1. La2CoCuAg (P21/m): r²SCAN net magnetization 0.00 μ_B/atom
2. Mg3Pd4Sn (I4/mmm): r²SCAN heat of formation -0.69 eV per atom
3. TaVSi (Pnma): r²SCAN calculated energy gap 0.00 eV
4. BaSr2CaPd (P4/mmm): r²SCAN net magnetization 0.10 μ_B/atom
5. C24H28N4O4 (P-1): r²SCAN+rVV10 effective electron mass at 2° to the c direction 7.0 m0
6. Sr2Ca2Pt3 (R-3m): r²SCAN g(E_F) 0.29 per eV per atom
7. C20H18I2N2O6Pd (P-1): r²SCAN+rVV10 average QTAIM charge of N -1.57 e, average QTAIM charge of H 0.14 e, average QTAIM charge of Pd 0.44 e, average QTAIM charge of C 0.40 e, average QTAIM charge of O -1.20 e, average QTAIM charge of I -0.31 e
8. Ca2MnPd4Ge3 (P-4m2): r²SCAN Mn 3d electron count per atom (filled states) 5.5, E_F-referenced center of mass of the occupied Mn 3d partial DOS -3.43 eV, Pd 4d electron count per atom (filled states) 9.3, E_F-referenced center of mass of the occupied Pd 4d partial DOS -3.68 eV, Ge 4s electron count per atom (filled states) 1.5, E_F-referenced center of mass of the occupied Ge 4s partial DOS -8.93 eV
9. UGeCl6 (R-3): r²SCAN+U m(U) 1.89 μ_B
10. NaMgAsO4 (Pnma): r²SCAN EFG tensor eigenvalue V_zz for Na 1.28 ×10²¹ V/m², Na-site field-gradient asymmetry parameter 0.64, absolute value of the nuclear quadrupole coupling constant of sodium 3.23 MHz, highest pure quadrupole resonance frequency of sodium 1.72 MHz, EFG tensor eigenvalue V_zz for Mg 1.40 ×10²¹ V/m², Mg-site field-gradient asymmetry parameter 0.60
11. Mg6MnPt5 (Immm): r²SCAN heat of formation -0.78 eV per atom
12. SrCo2Al9 (I41/amd): r²SCAN ⟨V_Bader⟩(Sr) 18.1 Å3, ⟨V_Bader⟩(Co) 26.6 Å3, ⟨V_Bader⟩(Al) 13.5 Å3